formula & space group & system & functional & remark & result \\
\hline
ThOSe (thorium oxyselenide) & P4/nmm, No. 129 & - & optB86b-vdW & - & net spin moment 0.0 μB per atom \\
Li2GeO3 (lithium metagermanate) & C2/m, No. 12 & - & DFT-r2SCAN & - & E_f -2.1 eV per atom \\
Th2Na3KP4 & P-3m1, No. 164 & - & r2SCAN+rVV10 & - & E_f -1.0 eV per atom \\
AcPdAs & P63/mmc & (10-12) surface & DFT-r2SCAN & - & WF 3.1 eV \\
Ti3HfNd4O14 & R-3m, No. 166 & - & DFT-r2SCAN & 4f moments left out & net spin moment 0.0 μB per atom \\
AlN: AlN with 1 Ge added, and 1 Al and 2 N removed, in charge state −1, structure 6d68fb & - & - & DFT-r2SCAN & - & energy relative to the initial configuration -1.08 eV \\
Li4SnS4 & I222 & - & r2SCAN+rVV10 & - & E_f -1.1 eV per atom \\
EuSiF6 & R-3m & - & a learned potential, on slabs that it relaxed and DFT didn't & - & Wulff-averaged surface energy from slabs optimized by a machine learning interatomic potential without DFT relaxation 0.45 J/m2; area fraction of the dominant facet family in the Wulff shape (MLIP-relaxed slabs, no DFT relaxation) 73 %; flatness of the Wulff construction from slabs optimized with a machine-learned interatomic potential and not with DFT 1; Wulff shape elongation (MLIP-relaxed slabs, no DFT relaxation) 1.74; sphericity of the equilibrium crystal shape from slabs relaxed with a machine-learning potential rather than DFT 0.87 \\
CrHg2O5 & P-1, No. 2 & - & r2SCAN+U & - & net spin moment 0.0 μB per atom \\
Ni3Sn-type lanthanum trialuminide & P63/mmc, No. 194 & H_{i} defect & DFT-r2SCAN & - & H binding energy (one added atom) 0.15 eV; lattice volume expansion due to a single hydrogen interstitial -0.3 Å3; Δμ_tot of the cell upon incorporation of a single H atom 0.00 Bohr magnetons \\
(111) ZrNi2Sb surface & Fm-3m, No. 225 & spin-unpolarized & DFT-PBE & - & WF 4.6 eV \\
(111) Ni4YbCa surface & F-43m, No. 216 & - & r2SCAN+rVV10 & - & surface formation energy 1.6 J/m2 \\